Q: What does EAM (force field) give for CoCuPt [I4mm, #107] (remark: without LO-TO splitting)?
A: The highest optical phonon frequency at Γ is 260 1/cm.